Q: What does r²SCAN give for Hf$_2$N$_6$TaTi$_3$ (space group C2/m, #12)?
A: The D(E$_F$) with spin-orbit interaction is 0.42 per eV per atom and the E$_{coh}$ (SOC) is 6.94 eV/atom.

Q: What does r²SCAN+rVV10 give for SnSbP (space group C2/m)?
A: The D(E$_F$) with spin-orbit interaction is 0.25 per eV per atom.